Relaxed structures from a DFT study of these cases, among others:
- the reaction N(surface) + 3 HF(g) → 3 F(surface) + NH3(g) on AlN(10-10), with one F on each top Al and one H on each top N, after replacing 1.1 N per nm² by 3 F each
- the reaction N(surface) + 3/2 F2(g) → 3 F(surface) + 1/2 N2(g) on AlN(10-10), with one F on each top Al and one H on each top N, after replacing 1.1 N per nm² by 3 F each
- the removal of one surface atom as AlF3(g) on AlN(10-10), with one F on each top Al and one H on each top N, after replacing 1.1 N per nm² by 3 F each
- the reaction N(surface) + 3 HF(g) → 3 F(surface) + NH3(g) on AlN(10-10), with one F on each top Al and one H on each top N, after replacing 2.2 N per nm² by 3 F each
- the reaction N(surface) + 3/2 F2(g) → 3 F(surface) + 1/2 N2(g) on AlN(10-10), with one F on each top Al and one H on each top N, after replacing 2.2 N per nm² by 3 F each
- the removal of one surface atom as AlF3(g) on AlN(10-10), with one F on each top Al and one H on each top N, after replacing 2.2 N per nm² by 3 F each
- the reaction N(surface) + 3 HF(g) → 3 F(surface) + NH3(g) on AlN(10-10), with one F on each top Al and one H on each top N, after replacing 3.2 N per nm² by 3 F each
- the reaction N(surface) + 3/2 F2(g) → 3 F(surface) + 1/2 N2(g) on AlN(10-10), with one F on each top Al and one H on each top N, after replacing 3.2 N per nm² by 3 F each

They can include metastable forms and reference structures, such as a clean host or a free molecule. Learned potentials proposed many of the starting structures, and made any amorphous part.

The surface at one coverage (Al48F21H12N45), relaxed in r2SCAN+rVV10 with the first 60 atoms held:
126
Lattice="10.556 0 0 -4.6852 8.7729 0 0 0 32" pbc="T T F"
F 1.662 0.183 2
F 4.399 1.645 2
F 7.137 3.107 2
F -0.681 4.57 2
F 2.057 6.031 2
F 4.794 7.494 2
H 8.136 1.237 2.637
H 0.318 2.699 2.636
H 3.056 4.161 2.636
H 5.794 5.623 2.637
H -2.025 7.085 2.637
H 0.713 8.548 2.637
Al 1.38 0.71 3.552
N 8.307 0.917 3.597
Al 4.118 2.172 3.552
N 0.489 2.379 3.597
Al 6.856 3.635 3.552
N 3.227 3.841 3.597
Al -0.963 5.097 3.552
N 5.964 5.304 3.597
Al 1.775 6.559 3.552
N -1.854 6.766 3.597
Al 4.513 8.021 3.552
N 0.884 8.228 3.597
Al 6.636 0.751 4.45
N 3.015 0.944 4.467
Al -1.182 2.213 4.45
N 5.753 2.406 4.467
Al 1.556 3.675 4.45
N -2.065 3.868 4.467
Al 4.294 5.137 4.45
N 0.672 5.33 4.467
Al -3.524 6.599 4.45
N 3.41 6.792 4.467
Al -0.787 8.061 4.45
N -4.408 8.254 4.467
N 6.924 0.213 6.236
N -0.894 1.675 6.236
N 1.843 3.137 6.236
N 4.581 4.599 6.236
N -3.237 6.062 6.236
N -0.499 7.524 6.236
Al 0 0 6.25
Al 2.738 1.462 6.25
Al 5.476 2.924 6.25
Al -2.342 4.386 6.25
Al 0.395 5.848 6.25
Al 3.133 7.311 6.25
Al 5.278 0.001 7.14
Al 8.015 1.463 7.14
Al 0.197 2.925 7.14
Al 2.935 4.387 7.14
Al 5.673 5.849 7.14
Al -2.145 7.311 7.14
N 1.646 0.213 7.15
N 4.383 1.675 7.15
N 7.121 3.137 7.151
N -0.697 4.6 7.151
N 2.041 6.062 7.15
N 4.779 7.524 7.15
N 8.302 0.95 8.947
N 0.461 2.407 8.936
Al 6.844 3.646 8.932
Al -0.978 5.111 8.932
N 5.942 5.323 8.936
Al 1.763 6.592 8.927
N -1.858 6.78 8.941
Al 4.508 8.055 8.923
N 0.886 8.256 8.94
Al 1.408 0.744 8.954
Al 4.075 2.164 8.961
N 3.198 3.874 8.954
Al 6.654 0.744 9.842
N 3.012 0.945 9.755
N 5.753 2.409 9.843
Al 1.554 3.628 9.8
N 8.491 3.853 9.835
Al 4.29 5.12 9.818
N 0.691 5.319 9.825
Al -3.512 6.581 9.809
N 3.412 6.8 9.844
Al -0.807 8.129 9.813
N 6.144 8.248 9.829
Al -1.154 2.185 9.883
F 1.528 3.294 11.549
Al 0.348 5.873 11.545
Al 10.536 0.027 11.574
Al 5.505 2.926 11.605
Al 8.183 4.383 11.596
N 4.643 4.584 11.597
N 7.314 6.046 11.6
Al 3.169 7.431 11.572
N -0.472 7.554 11.623
N 6.943 0.257 11.651
N -0.808 1.68 11.68
H 3.82 4.444 12.198
F 1.98 6.229 12.269
F 4.609 1.611 12.406
N -0.726 4.666 12.418
F -3.115 8.66 12.357
N 7.126 3.111 12.485
Al -2.096 7.218 12.465
N 4.806 7.478 12.457
Al 0.645 8.747 12.512
Al 5.707 5.829 12.55
Al 8.168 1.541 12.797
Al 0.098 2.966 12.897
H 6.922 3.454 13.434
H -0.909 4.995 13.371
H 4.616 7.807 13.411
F 1.274 1.84 13.753
F 3.505 3.697 13.882
F -1.261 2.553 13.99
F 8.029 0.403 14.067
F 1.015 4.058 14.104
F 6.037 5.398 14.113
F -1.815 6.976 14.089
N 0.685 8.39 14.365
H 0.039 7.641 14.62
H 1.625 8.093 14.631
Al 2.293 2.937 14.78
F 5.969 2.319 14.9
F 3.375 1.454 15.076
Al 5.021 1.107 15.523
F 2.032 3.22 16.376
F 5.152 0.66 17.087

The surface at one coverage (Al48F21H12N45), relaxed in r2SCAN+rVV10 with the first 60 atoms held:
126
Lattice="10.556 0 0 -4.6852 8.7729 0 0 0 32" pbc="T T F"
F 1.662 0.183 2
F 4.399 1.645 2
F 7.137 3.107 2
F -0.681 4.57 2
F 2.057 6.031 2
F 4.794 7.494 2
H 8.136 1.237 2.637
H 0.318 2.699 2.636
H 3.056 4.161 2.636
H 5.794 5.623 2.637
H -2.025 7.085 2.637
H 0.713 8.548 2.637
Al 1.38 0.71 3.552
N 8.307 0.917 3.597
Al 4.118 2.172 3.552
N 0.489 2.379 3.597
Al 6.856 3.635 3.552
N 3.227 3.841 3.597
Al -0.963 5.097 3.552
N 5.964 5.304 3.597
Al 1.775 6.559 3.552
N -1.854 6.766 3.597
Al 4.513 8.021 3.552
N 0.884 8.228 3.597
Al 6.636 0.751 4.45
N 3.015 0.944 4.467
Al -1.182 2.213 4.45
N 5.753 2.406 4.467
Al 1.556 3.675 4.45
N -2.065 3.868 4.467
Al 4.294 5.137 4.45
N 0.672 5.33 4.467
Al -3.524 6.599 4.45
N 3.41 6.792 4.467
Al -0.787 8.061 4.45
N -4.408 8.254 4.467
N 6.924 0.213 6.236
N -0.894 1.675 6.236
N 1.843 3.137 6.236
N 4.581 4.599 6.236
N -3.237 6.062 6.236
N -0.499 7.524 6.236
Al 0 0 6.25
Al 2.738 1.462 6.25
Al 5.476 2.924 6.25
Al -2.342 4.386 6.25
Al 0.395 5.848 6.25
Al 3.133 7.311 6.25
Al 5.278 0.001 7.14
Al 8.015 1.463 7.14
Al 0.197 2.925 7.14
Al 2.935 4.387 7.14
Al 5.673 5.849 7.14
Al -2.145 7.311 7.14
N 1.646 0.213 7.15
N 4.383 1.675 7.15
N 7.121 3.137 7.151
N -0.697 4.6 7.151
N 2.041 6.062 7.15
N 4.779 7.524 7.15
Al 1.377 0.727 8.948
N 8.298 0.944 8.934
Al 4.088 2.193 8.929
N 0.474 2.41 8.934
N 3.215 3.87 8.926
Al -0.983 5.129 8.948
N 5.954 5.331 8.936
Al 1.78 6.589 8.92
N -1.885 6.793 8.94
Al 4.51 8.026 8.946
N 0.865 8.251 8.922
Al 6.841 3.663 8.957
Al -1.19 2.24 9.738
Al 6.629 0.74 9.801
N 5.731 2.395 9.806
Al 1.574 3.683 9.828
N 0.684 5.351 9.789
N 3.42 6.775 9.838
Al -0.788 8.049 9.834
N 3.009 0.951 9.859
N -2.062 3.877 9.912
Al 4.318 5.096 9.865
Al 7.039 6.551 9.884
N -4.402 8.251 9.851
F -0.821 1.551 11.35
N 6.845 0.127 11.545
Al 0.446 5.923 11.537
Al 5.406 2.903 11.584
N 1.952 3.211 11.577
N 4.636 4.564 11.634
Al 3.12 7.294 11.622
N -0.523 7.504 11.61
Al -4.659 8.741 11.627
Al 2.734 1.519 11.665
N 7.281 6.054 11.691
Al 8.19 4.427 11.788
F 7.11 3.012 12.02
H 7.399 0.752 12.146
F -0.6 4.636 12.077
H 1.134 3.116 12.189
N 1.637 0.235 12.494
N 4.43 1.609 12.483
N 2.019 6.018 12.473
N 4.766 7.571 12.47
Al -2.158 7.31 12.573
Al 0.578 8.715 12.567
Al 3.053 4.423 12.783
Al 5.529 5.837 12.767
H 4.279 1.968 13.436
H 1.842 6.419 13.404
H 4.526 7.916 13.406
H 1.471 0.554 13.457
F -2.276 4.309 13.616
F 8.234 1.105 13.669
F -0.062 2.514 13.808
F 4.117 5.45 13.893
F 2.827 3.288 14.014
F -1.666 6.983 14.119
F 1.016 8.192 14.077
F 6.48 5.812 14.239
F 5.967 3.324 14.36
Al 9.323 1.78 14.764
Al 7.181 4.285 15.054
F 10.005 0.559 15.63
F 8.346 2.923 15.606
F 7.184 4.961 16.545

The surface at one coverage (Al48F24H12N44), relaxed in r2SCAN+rVV10 with the first 60 atoms held:
128
Lattice="10.556 0 0 -4.6852 8.7729 0 0 0 32" pbc="T T F"
F 1.662 0.183 2
F 4.399 1.645 2
F 7.137 3.107 2
F -0.681 4.57 2
F 2.057 6.031 2
F 4.794 7.494 2
H 8.136 1.237 2.637
H 0.318 2.699 2.636
H 3.056 4.161 2.636
H 5.794 5.623 2.637
H -2.025 7.085 2.637
H 0.713 8.548 2.637
Al 1.38 0.71 3.552
N 8.307 0.917 3.597
Al 4.118 2.172 3.552
N 0.489 2.379 3.597
Al 6.856 3.635 3.552
N 3.227 3.841 3.597
Al -0.963 5.097 3.552
N 5.964 5.304 3.597
Al 1.775 6.559 3.552
N -1.854 6.766 3.597
Al 4.513 8.021 3.552
N 0.884 8.228 3.597
Al 6.636 0.751 4.45
N 3.015 0.944 4.467
Al -1.182 2.213 4.45
N 5.753 2.406 4.467
Al 1.556 3.675 4.45
N -2.065 3.868 4.467
Al 4.294 5.137 4.45
N 0.672 5.33 4.467
Al -3.524 6.599 4.45
N 3.41 6.792 4.467
Al -0.787 8.061 4.45
N -4.408 8.254 4.467
N 6.924 0.213 6.236
N -0.894 1.675 6.236
N 1.843 3.137 6.236
N 4.581 4.599 6.236
N -3.237 6.062 6.236
N -0.499 7.524 6.236
Al 0 0 6.25
Al 2.738 1.462 6.25
Al 5.476 2.924 6.25
Al -2.342 4.386 6.25
Al 0.395 5.848 6.25
Al 3.133 7.311 6.25
Al 5.278 0.001 7.14
Al 8.015 1.463 7.14
Al 0.197 2.925 7.14
Al 2.935 4.387 7.14
Al 5.673 5.849 7.14
Al -2.145 7.311 7.14
N 1.646 0.213 7.15
N 4.383 1.675 7.15
N 7.121 3.137 7.151
N -0.697 4.6 7.151
N 2.041 6.062 7.15
N 4.779 7.524 7.15
Al 4.063 2.154 8.942
Al 6.853 3.663 8.902
N 3.212 3.851 8.932
Al 1.72 6.54 8.942
Al 4.511 8.05 8.902
N 0.869 8.237 8.933
Al 1.414 0.75 8.966
N 8.305 0.948 8.958
N 0.464 2.403 8.986
Al -0.928 5.136 8.966
N 5.963 5.335 8.958
N -1.878 6.79 8.987
Al 6.636 0.7 9.796
N 3.022 0.928 9.764
N 5.788 2.386 9.766
Al 1.538 3.731 9.791
N 8.469 3.872 9.85
Al 4.294 5.086 9.796
N 0.68 5.314 9.764
N 3.445 6.773 9.765
Al -0.805 8.118 9.792
N 6.127 8.258 9.849
Al -1.171 2.21 9.887
Al -3.513 6.596 9.888
Al 5.488 2.935 11.462
Al 3.145 7.322 11.461
Al 10.461 0.038 11.552
N 6.871 0.089 11.596
F 1.889 3.468 11.603
Al 8.118 4.424 11.553
N 4.531 4.477 11.595
F -0.458 7.855 11.607
N 9.571 1.649 11.743
N 7.231 6.035 11.745
F 4.719 1.556 12.168
F 2.377 5.944 12.167
F -3.183 8.646 12.349
F -0.841 4.263 12.352
N 7.101 3.101 12.465
N 4.758 7.489 12.464
Al 7.81 1.335 12.629
Al 5.468 5.724 12.629
Al 3.016 4.342 12.785
Al 0.672 8.728 12.789
Al -0.509 2.685 13.277
Al -2.849 7.072 13.281
H 6.831 3.371 13.415
H 4.488 7.758 13.413
F 3.232 2.768 13.678
F 0.882 7.152 13.681
F 0.969 1.905 13.842
F 6.506 0.823 13.92
F 4.162 5.213 13.918
F -1.377 6.29 13.868
F 3.971 0.308 13.986
F 1.628 4.686 13.975
F 8.847 1.578 14.128
F 6.501 5.97 14.13
Al 2.563 1.283 14.516
Al 0.226 5.659 14.52
N -0.591 3.906 14.8
N -2.938 8.302 14.798
H -1.55 4.003 15.127
H -3.9 8.402 15.117
H -0.107 3.492 15.597
H -2.462 7.89 15.6
F 2.643 1.876 16.059
F 0.354 6.223 16.07

The surface at one coverage (Al48F24H12N44), relaxed in r2SCAN+rVV10 with the first 60 atoms held:
128
Lattice="10.556 0 0 -4.6852 8.7729 0 0 0 32" pbc="T T F"
F 1.662 0.183 2
F 4.399 1.645 2
F 7.137 3.107 2
F -0.681 4.57 2
F 2.057 6.031 2
F 4.794 7.494 2
H 8.136 1.237 2.637
H 0.318 2.699 2.636
H 3.056 4.161 2.636
H 5.794 5.623 2.637
H -2.025 7.085 2.637
H 0.713 8.548 2.637
Al 1.38 0.71 3.552
N 8.307 0.917 3.597
Al 4.118 2.172 3.552
N 0.489 2.379 3.597
Al 6.856 3.635 3.552
N 3.227 3.841 3.597
Al -0.963 5.097 3.552
N 5.964 5.304 3.597
Al 1.775 6.559 3.552
N -1.854 6.766 3.597
Al 4.513 8.021 3.552
N 0.884 8.228 3.597
Al 6.636 0.751 4.45
N 3.015 0.944 4.467
Al -1.182 2.213 4.45
N 5.753 2.406 4.467
Al 1.556 3.675 4.45
N -2.065 3.868 4.467
Al 4.294 5.137 4.45
N 0.672 5.33 4.467
Al -3.524 6.599 4.45
N 3.41 6.792 4.467
Al -0.787 8.061 4.45
N -4.408 8.254 4.467
N 6.924 0.213 6.236
N -0.894 1.675 6.236
N 1.843 3.137 6.236
N 4.581 4.599 6.236
N -3.237 6.062 6.236
N -0.499 7.524 6.236
Al 0 0 6.25
Al 2.738 1.462 6.25
Al 5.476 2.924 6.25
Al -2.342 4.386 6.25
Al 0.395 5.848 6.25
Al 3.133 7.311 6.25
Al 5.278 0.001 7.14
Al 8.015 1.463 7.14
Al 0.197 2.925 7.14
Al 2.935 4.387 7.14
Al 5.673 5.849 7.14
Al -2.145 7.311 7.14
N 1.646 0.213 7.15
N 4.383 1.675 7.15
N 7.121 3.137 7.151
N -0.697 4.6 7.151
N 2.041 6.062 7.15
N 4.779 7.524 7.15
N 8.287 0.941 8.932
N 0.481 2.385 8.936
Al 6.836 3.655 8.937
N 3.203 3.842 8.888
Al -0.968 5.151 8.93
N 5.956 5.335 8.942
Al 1.751 6.606 8.95
Al 4.501 8.036 8.947
N 0.856 8.27 8.941
Al 1.405 0.701 8.966
Al 4.127 2.169 8.964
N -1.882 6.802 8.953
Al 9.365 2.212 9.727
Al 1.557 3.697 9.726
Al 4.254 5.154 9.669
N -2.047 3.866 9.798
N 0.678 5.32 9.817
N 3.416 6.786 9.831
Al 6.628 0.742 9.866
N 3.03 0.952 9.893
N 5.761 2.443 9.881
Al -3.498 6.554 9.933
Al -0.771 8.023 9.924
N 6.148 8.232 9.85
F 4.427 4.382 11.208
F 1.899 2.997 11.318
F 9.71 1.502 11.365
N 6.859 0.105 11.584
Al -2.279 4.43 11.576
Al 5.898 8.674 11.628
Al 2.808 1.478 11.721
Al 5.536 3.001 11.718
Al 0.435 5.813 11.679
N -3.212 6.022 11.737
Al 3.091 7.216 11.694
N -0.503 7.458 11.669
F 7.337 2.967 12.03
H 7.386 0.755 12.169
H -0.132 3.495 12.165
N 1.611 0.277 12.446
N -0.616 4.366 12.368
N 2.084 5.904 12.384
N 4.491 1.723 12.489
N 4.8 7.468 12.538
Al 0.527 8.683 12.778
Al -2.014 7.384 12.903
F 5.709 4.286 13.04
Al 5.991 6.053 13.146
H 1.442 0.615 13.397
H 2.128 5.862 13.398
H 4.509 7.868 13.44
H 4.314 2.017 13.459
F 2.236 2.698 13.835
F -1.009 8.512 13.921
F -1.2 6.154 14.015
F -3.444 7.024 14.103
F 1.559 8.422 14.083
Al -0.915 4.414 14.228
F 8.029 4.087 14.547
F -0.188 2.778 14.564
F 5.04 5.755 14.728
F 5.05 2.952 15.184
Al 1.492 3.293 15.246
F 0.548 4.838 15.182
F 2.901 4.412 15.629
Al 4.632 4.422 15.814
F 1.507 2.387 16.609
F 5.096 4.872 17.308

The surface at one coverage (Al48F24H12N44), relaxed in r2SCAN+rVV10 with the first 60 atoms held:
128
Lattice="10.556 0 0 -4.6852 8.7729 0 0 0 32" pbc="T T F"
F 1.662 0.183 2
F 4.399 1.645 2
F 7.137 3.107 2
F -0.681 4.57 2
F 2.057 6.031 2
F 4.794 7.494 2
H 8.136 1.237 2.637
H 0.318 2.699 2.636
H 3.056 4.161 2.636
H 5.794 5.623 2.637
H -2.025 7.085 2.637
H 0.713 8.548 2.637
Al 1.38 0.71 3.552
N 8.307 0.917 3.597
Al 4.118 2.172 3.552
N 0.489 2.379 3.597
Al 6.856 3.635 3.552
N 3.227 3.841 3.597
Al -0.963 5.097 3.552
N 5.964 5.304 3.597
Al 1.775 6.559 3.552
N -1.854 6.766 3.597
Al 4.513 8.021 3.552
N 0.884 8.228 3.597
Al 6.636 0.751 4.45
N 3.015 0.944 4.467
Al -1.182 2.213 4.45
N 5.753 2.406 4.467
Al 1.556 3.675 4.45
N -2.065 3.868 4.467
Al 4.294 5.137 4.45
N 0.672 5.33 4.467
Al -3.524 6.599 4.45
N 3.41 6.792 4.467
Al -0.787 8.061 4.45
N -4.408 8.254 4.467
N 6.924 0.213 6.236
N -0.894 1.675 6.236
N 1.843 3.137 6.236
N 4.581 4.599 6.236
N -3.237 6.062 6.236
N -0.499 7.524 6.236
Al 0 0 6.25
Al 2.738 1.462 6.25
Al 5.476 2.924 6.25
Al -2.342 4.386 6.25
Al 0.395 5.848 6.25
Al 3.133 7.311 6.25
Al 5.278 0.001 7.14
Al 8.015 1.463 7.14
Al 0.197 2.925 7.14
Al 2.935 4.387 7.14
Al 5.673 5.849 7.14
Al -2.145 7.311 7.14
N 1.646 0.213 7.15
N 4.383 1.675 7.15
N 7.121 3.137 7.151
N -0.697 4.6 7.151
N 2.041 6.062 7.15
N 4.779 7.524 7.15
Al 1.377 0.706 8.947
N 8.308 0.942 8.924
Al 4.086 2.189 8.919
N 0.477 2.398 8.947
Al 6.811 3.676 8.932
N 3.212 3.877 8.94
Al -0.983 5.122 8.946
N 5.96 5.361 8.926
N -1.863 6.791 8.936
N 0.876 8.248 8.916
Al 1.788 6.589 8.951
Al 4.501 8.02 8.962
Al 9.358 2.224 9.741
Al 6.63 0.745 9.785
N 3.022 0.909 9.834
N 5.729 2.393 9.763
Al 1.558 3.693 9.793
N 0.67 5.341 9.815
N 8.453 3.853 9.871
Al 4.312 5.148 9.881
Al -3.477 6.562 9.878
N 3.408 6.828 9.905
Al -0.737 8.004 9.861
N -4.399 8.242 9.877
F -0.792 1.528 11.377
N 6.861 0.239 11.536
Al 5.378 2.934 11.509
Al 2.785 1.404 11.609
N 1.955 3.11 11.575
N 4.749 4.609 11.567
Al 0.398 5.828 11.644
N -0.419 7.471 11.633
Al 8.187 4.395 11.709
N -3.136 6.108 11.704
Al 5.904 8.693 11.659
Al 3.055 7.366 11.781
H 2.682 3.75 11.925
F -0.572 4.333 11.852
F 2.136 5.819 11.989
H 7.456 0.887 12.057
F 7.061 3.028 12.11
H 1.214 3.123 12.277
N 4.423 1.648 12.427
N 1.649 0.222 12.532
Al 5.7 5.808 12.495
N 4.785 7.489 12.552
Al -1.959 7.4 12.773
Al 0.675 8.736 12.833
H 4.225 2.024 13.358
H 1.49 0.628 13.46
F -2.177 4.33 13.526
F 1.987 7.604 13.481
H 4.653 7.827 13.51
F 0.254 5.687 13.575
F 8.706 1.284 13.922
F -0.703 8.274 13.949
F 6.06 5.173 14.093
F 0.638 3.128 14.211
F 6.074 1.078 14.302
F -2.457 6.631 14.304
Al 0.42 4.621 14.935
Al 7.535 1.499 15.102
Al 7.66 4.996 15.071
F 7.301 3.195 15.391
F -1.137 4.758 15.671
F 1.633 5.101 15.912
F 7.796 0.709 16.503
F 7.056 5.582 16.485

The surface at one coverage (Al48F30H12N42), relaxed in r2SCAN+rVV10 with the first 60 atoms held:
132
Lattice="10.556 0 0 -4.6852 8.7729 0 0 0 32" pbc="T T F"
F 1.662 0.183 2
F 4.399 1.645 2
F 7.137 3.107 2
F -0.681 4.57 2
F 2.057 6.031 2
F 4.794 7.494 2
H 8.136 1.237 2.637
H 0.318 2.699 2.636
H 3.056 4.161 2.636
H 5.794 5.623 2.637
H -2.025 7.085 2.637
H 0.713 8.548 2.637
Al 1.38 0.71 3.552
N 8.307 0.917 3.597
Al 4.118 2.172 3.552
N 0.489 2.379 3.597
Al 6.856 3.635 3.552
N 3.227 3.841 3.597
Al -0.963 5.097 3.552
N 5.964 5.304 3.597
Al 1.775 6.559 3.552
N -1.854 6.766 3.597
Al 4.513 8.021 3.552
N 0.884 8.228 3.597
Al 6.636 0.751 4.45
N 3.015 0.944 4.467
Al -1.182 2.213 4.45
N 5.753 2.406 4.467
Al 1.556 3.675 4.45
N -2.065 3.868 4.467
Al 4.294 5.137 4.45
N 0.672 5.33 4.467
Al -3.524 6.599 4.45
N 3.41 6.792 4.467
Al -0.787 8.061 4.45
N -4.408 8.254 4.467
N 6.924 0.213 6.236
N -0.894 1.675 6.236
N 1.843 3.137 6.236
N 4.581 4.599 6.236
N -3.237 6.062 6.236
N -0.499 7.524 6.236
Al 0 0 6.25
Al 2.738 1.462 6.25
Al 5.476 2.924 6.25
Al -2.342 4.386 6.25
Al 0.395 5.848 6.25
Al 3.133 7.311 6.25
Al 5.278 0.001 7.14
Al 8.015 1.463 7.14
Al 0.197 2.925 7.14
Al 2.935 4.387 7.14
Al 5.673 5.849 7.14
Al -2.145 7.311 7.14
N 1.646 0.213 7.15
N 4.383 1.675 7.15
N 7.121 3.137 7.151
N -0.697 4.6 7.151
N 2.041 6.062 7.15
N 4.779 7.524 7.15
N 8.289 0.943 8.89
N 0.461 2.401 8.926
Al 6.843 3.667 8.927
N 5.946 5.329 8.89
N -1.882 6.787 8.927
Al 4.5 8.053 8.927
Al 1.384 0.743 8.974
Al 4.113 2.171 8.97
N 3.214 3.848 8.963
Al -0.959 5.13 8.974
Al 1.77 6.557 8.97
N 0.871 8.235 8.963
Al 1.522 3.656 9.746
Al -0.821 8.043 9.746
Al 6.675 0.734 9.758
N 8.466 3.894 9.813
Al 4.332 5.12 9.758
N 6.123 8.281 9.813
N 3.046 0.951 9.9
Al 9.344 2.221 9.866
N 5.786 2.374 9.851
N 0.703 5.338 9.9
Al 7.001 6.607 9.866
N 3.443 6.761 9.851
F 7.242 0.049 11.299
F 4.9 4.436 11.3
Al 10.389 0.133 11.526
F 1.34 3.463 11.504
Al 8.047 4.52 11.527
F -1.002 7.85 11.504
N 9.493 1.66 11.554
N 7.151 6.047 11.554
Al 5.47 2.733 11.674
Al 3.127 7.12 11.673
Al 3.249 0.838 11.892
Al 0.907 5.224 11.892
F 1.461 0.565 12.111
F 5.15 0.979 12.056
F 3.64 2.605 12.145
F -0.882 4.952 12.111
F 2.807 5.364 12.055
F 1.298 6.991 12.145
N 7.119 3.182 12.561
N 4.776 7.568 12.561
Al 8.557 2.033 13.007
Al 6.214 6.419 13.007
H 6.805 3.684 13.404
H 4.462 8.07 13.403
F 3.204 0.511 13.674
F 0.862 4.898 13.674
F -0.841 2.977 14.005
F -3.184 7.364 14.005
F 8.1 0.805 14.058
F 5.757 5.191 14.058
F 1.833 2.959 14.964
F -0.51 7.345 14.964
Al 0.244 3.945 15.094
Al -2.099 8.331 15.094
F 1.02 0.473 15.549
F -1.323 4.859 15.549
H 4.109 1.405 15.904
H 1.766 5.793 15.902
N 3.311 0.9 16.271
N 0.968 5.286 16.27
Al 1.679 1.92 16.41
F -0.01 2.673 16.351
Al -0.665 6.306 16.411
F -2.353 7.059 16.351
H 3.599 0.562 17.187
H 1.257 4.949 17.186
F 1.923 2.572 17.923
F -0.422 6.955 17.924
